Within LAK on r2SCAN geometries, an O atom (neighbours Zn at 1.92 Å (which has 4 O), In at 2.07 Å (5 O), In at 2.13 Å (4 O); 2.62 Å from the defect) at an O vacancy holding two H (charge +1; as one H on metal and a hydroxyl; the missing O was bonded to 1 In, 1 Ga and 1 Zn; nearest metals Ga at 1.7 Å, Zn at 2.0 Å, Zn at 2.9 Å, In at 3.0 Å and In at 3.6 Å) in amorphous InGaZnO4 of low density (5.24 g/cm³) (remark: not checked against measurements; a learned potential made the glass) is found to have a ¹⁷O a_iso of -99.0 MHz, a principal value of A(¹⁷O) with the smallest magnitude of -88.0 MHz, an intermediate-magnitude principal value of the ¹⁷O hyperfine tensor of -88.0 MHz and a ¹⁷O hyperfine tensor eigenvalue of greatest magnitude of -122 MHz.